First-principles data

HSEsol run on IrRh6Pd in P4/mmm, Cu substituting for Pd, 1 in 4 finished: mean density of states in a window of roughly ±0.4 eV centred on EF = 0.833 states/eV per atom
EAM (force field) run on Ni5PdPt2 in No. 160 finished: elastic stiffness constant C44 = 52.91 GPa, VRH Poisson's ratio = 0.352
DFT (PBEsol) run on HfPd2Si2 in I4/mmm, (100) surface, 7.8 Å film finished: surface energy = 1.97 J m⁻²
DFT (PBEsol) run on diplatinum silicide in No. 157, point defect Co(Pt) (4-fold site), site fraction 1/18 finished: mean density of states in a window of roughly ±0.4 eV centred on EF = 0.323 states/eV per atom
vdW-DF-cx run on SrLaIr in P3m1, neutral La interstitial, 27-atom cell finished: mean density of states in a window of roughly ±0.4 eV centred on EF = 0.627 states/eV per atom
DFT (PBEsol) run on HP3-silicon(IV) sulfide, point defect In(Si), site fraction 1/16 finished: substitution energy E_sub = 1.97 eV
EAM (force field) run on Al4CuNi2 in No. 160 (remark: doubtful: it relaxed to a cell whose proportions differ from the given one's by over 8%) finished: wavenumber of the lowest-lying optical phonon at the Brillouin zone centre (negative if imaginary) = 47.80 cm^-1
DFT (r2SCAN) run on Hf2ZrSe6, neutral Se vacancy (next to 3 Hf) in a sheet, 27-atom cell finished: thickness excluding van der Waals radii = 3.311 Å, mean outward NN displacement Δr around the defect = 0.339 Å, maximum change in position of a host atom = 0.341 Å
hybrid DFT (HSE06) run on NbSiTa in No. 69 (remark: doubtful: it includes the strain energy of another functional's geometry) finished: ΔHf = -0.69 eV/atom
DFT (r2SCAN) run on Sr2CaAl9 in R-3m, neutral Al vacancy (site 1 of 3), 48-atom cell, from the pure elements (remark: doubtful) finished: E_form = 1.07 eV
DFT (r2SCAN) run on GeSi6C in Amm2, neutral Si vacancy (next to 1 C), 64-atom cell finished: mean density of states in a window of roughly ±0.4 eV centred on EF = 0.124 states/eV per atom
rev-vdW-DF2 run on Al3GaSe3Te in No. 8 (remark: doubtful) finished: electron band mass = 0.39 mₑ